First-principles data

According to rev-vdW-DF2, the reaction Co(CH2CHCH2)(CO)3(g) + 1/2 CH3CH2OH(g) → Co(s) + 3/2 CH2CCH2(g) + 1/2 CH3CHO(g) + 3/2 CO2(g) (remark: this method missed its lab check, putting depositions too far uphill) has an electronic reaction energy ΔEr of 1.43 eV, a reaction free energy ΔG(T = 200 °C, pi = 1 bar for each gas) of -0.02 eV, a reaction free energy ΔG(T = 300 °C, pi = 1 bar for each gas) of -0.29 eV and a reaction free energy ΔG(T = 400 °C, pi = 1 bar for each gas) of -0.55 eV.
At the LDA level, tetragonal (P42/nmc) ZrO2 with Nd on 6.25% of the cation sites and compensating vacancies on 1.56% of the O sites (clamped to the polar phase's (111) plane at -2% biaxial strain, in its own lowest orientation, one quasi-random Zr30Nd2O63 cell) (remark: the same calculation in r2SCAN+rVV10 missed its lab check) shows an energy referenced to the polar Pca21 film of -34.3 meV per formula unit.